Calculated properties

Sc3US6 [P21/m] / hybrid DFT (HSE06) / calculated band gap 0.46 eV
TmDyK$_2$S$_4$ [P2/m] / r2SCAN+rVV10 (remark: 4f levels left out) / energy above hull 1 meV/atom / density 4.47 g/cm³
MnBaN$_2$ [Cmce] / DFT (r2SCAN) / electrons per atom (filled shells, Ba 5p) 5.9 / band centre from the Fermi level (filled shells, Ba 5p) -13.67 eV / electrons per atom (filled shells, Mn 3d) 5.2 / band centre from the Fermi level (filled shells, Mn 3d) -3.92 eV / electrons per atom (filled shells, N 2p) 4.3 / band centre from the Fermi level (filled shells, N 2p) -4.20 eV
Ag4Zn2Ga [Cmmm] / DFT (r2SCAN) / states at the Fermi level per eV per atom of its element (Ag 4d) 0.055 / states at the Fermi level per eV per atom of its element (Zn 3d) 0.008 / states at the Fermi level per eV per atom of its element (Ga 4s) 0.066 / states at the Fermi level per eV per atom of its element (Ga 4p) 0.67
La3Mg3Pd2Pt [P-62m] / DFT (r2SCAN) / states at the Fermi level 0.79 per eV per atom
Sr4LaZn5 [P4/mmm] / DFT (r2SCAN) / field gradient Vzz (La) 4.16 ×10²¹ V/m² / field gradient's asymmetry (La) 0.00 / quadrupole coupling size (La) 20.7 MHz / highest NQR line (La) 4.44 MHz
Ba2MgIn3 [Cm] / DFT (r2SCAN) / energy of formation -0.54 eV per atom
MgHg2S3 [Cmc21] / hybrid DFT (HSE06) / calculated band gap 1.75 eV
Ru$_3$ScY$_2$ [Cmmm] / DFT (r2SCAN) / mean interband ε2 from 800 to 2500 nm 11
C11H20N2O4 [P-1] / r2SCAN+rVV10 shifted to the HSE06 gap / onset of direct absorption at 1 per μm 6.10 eV / calculated onset above band gap 0.15 eV / onset of direct absorption at 10 per μm 7.06 eV / direct absorption at 589 nm 0.00 per μm / efficiency of an ideal solar cell 0.5 μm thick by direct absorption 0.0 %
Ir$_2$U [Fd-3m], recoil-free γ-ray resonance absorption by iridium-193 / DFT (r2SCAN) / isomer shift against Ir metal (Ir) 1.17 mm/s
V$_2$SrNa$_2$O$_7$ [R32] / r2SCAN shifted to the HSE06 gap / refractive index at 589 nm (across c) 1.77 / refractive index at 589 nm (along c) 1.72
MnSmSbO [P4/nmm] / DFT (r2SCAN) / nearest neighbours (Sm–O) 2.33 Å / nearest neighbours (Mn–Sb) 2.71 Å
In$_3$Pd$_2$Sr [Cmcm] / DFT (r2SCAN) / field gradient Vzz (Sr) -5.34 ×10²¹ V/m² / field gradient's asymmetry (Sr) 0.07 / quadrupole coupling size (Sr) 39.4 MHz / highest NQR line (Sr) 6.56 MHz / field gradient Vzz (Pd) -3.72 ×10²¹ V/m² / field gradient's asymmetry (Pd) 0.17
MnAg$_2$F$_8$ [C2/m] / hybrid DFT (HSE06) / calculated band gap 2.49 eV
Ca2RuIr3Ge4 [P-4m2] / DFT (r2SCAN) / shear modulus 41.4 GPa / Young's modulus 113 GPa / Poisson ratio 0.37 / density 9.67 g/cm³ / hydrostatic bulk modulus 144 GPa / universal anisotropy index 0.12
Cu$_3$Mo$_2$O$_{10}$H$_2$ [P-1] / r2SCAN+U / electrons per atom (filled shells, Cu 3d) 9.1 / band centre from the valence band top (filled shells, Cu 3d) -3.03 eV / electrons per atom (filled shells, Mo 4d) 3.4 / band centre from the valence band top (filled shells, Mo 4d) -3.92 eV / electrons per atom (filled shells, O 2p) 4.9 / band centre from the valence band top (filled shells, O 2p) -2.65 eV
K2SnF8 [C2/m] / hybrid DFT (HSE06) / calculated band gap 6.15 eV
YHf2Ni9 [R-3m] / DFT (r2SCAN) / volume 13.2 Å³ per atom
Cu$_2$Hf$_4$S [C2/m] / DFT (r2SCAN) / quadrupole coupling size (S) 2.09 MHz / highest NQR line (S) 1.07 MHz
PaSrRa$_2$O$_6$ [C2/m] / DFT (r2SCAN) / energy of formation -3.13 eV per atom
CrSrBaO$_4$ [P2$_1$/m] / r2SCAN+U shifted to the HSE06 gap / onset of direct absorption at 1 per μm 3.63 eV / calculated onset above band gap 0.10 eV / onset of direct absorption at 10 per μm 3.81 eV / direct absorption at 589 nm 0.00 per μm / efficiency of an ideal solar cell 0.5 μm thick by direct absorption 0.8 %
Mn$_2$MgCuBa$_2$F$_{14}$ [P-1] / r2SCAN+U / mean electron mass 21.00 electron masses
NbCu$_2$NdBa$_2$O$_8$ [P4/mmm] / DFT (r2SCAN) / bulk over shear modulus 1.77 / longitudinal sound speed 6.00 km/s / transverse sound speed 3.41 km/s / mean sound speed 3.79 km/s / Debye temperature 474 K / minimum lattice thermal conductivity 1.3 W/(m K)